First-principles data

Formula	Symmetry	Case	Theory	Remark	Result
intermetallic Zr3Mg2	No. 166	same cell size and shape as Ti3Mg2	PBEsol+SOC	-	electronic DOS in a window of about ±0.2 eV centered on the Fermi energy 1.116 states/eV per atom
CaLa2TiO6	R-3	-	PBEsol+SOC	-	theoretical bandgap energy 3.2 eV
intermetallic FeCd2Ag	No. 123	-	HSE	-	electronic DOS in a window of about ±0.2 eV centered on the Fermi energy 0.326 states/eV per atom; degree of spin polarisation around E_F -31.12 %
Ga3NPBi	No. 1	-	GGA-PBEsol	-	a-axis lattice constant 3.643 Å; cell parameter along the b axis 5.563 Å; unit-cell parameter c 6.660 Å; density ρ 6.567 g/cm^3; avg. NN distance r_NN 2.172 Å; mean separation ⟨d⟩ between bismuth and its 4 closest neighbors 2.739 Å
cadmium indium aluminum selenide (CdInAlSe4)	No. 82	-	GGA-PBEsol	-	formation energy -0.7 eV atom⁻¹
Ru2Pt	I4/mmm	-	HSE	-	electronic DOS in a window of about ±0.2 eV centered on the Fermi energy 0.647 states/eV per atom; average band velocity magnitude at E_F 7.012 10⁵ m/s
intermetallic Rh3NiGa2	No. 65	-	GGA-PBEsol	without LO-TO splitting	highest optical phonon frequency at Γ 248 cm^-1
titanium aluminum antimonide (TiAlSb)	No. 129	-	GGA-PBEsol	-	electronic DOS in a window of about ±0.2 eV centered on the Fermi energy 0.789 states/eV per atom; G_H 46.66 GPa; Hill-averaged Young's modulus 120.7 GPa; elastic tensor component C11 157.2 GPa; elastic tensor component C12 98.79 GPa; elastic tensor component C13 57.24 GPa
Ga3Al3TeSe2S3	No. 157	-	DFT-LDA	-	theoretical lowest direct band-gap energy E_dir 1.455 eV
Ca2PI	P-3m1	-	DFT-LDA	-	theoretical lowest direct band-gap energy E_dir 1.357 eV
barium calcium cadmium selenide (BaCaCdSe3)	No. 63	-	r²SCAN0	-	theoretical lowest direct band-gap energy E_dir 3.728 eV
Co2PtNiAlSi	I212121	-	r²SCAN	-	electronic DOS in a window of about ±0.4 eV centered on the Fermi energy 0.836 states/eV per atom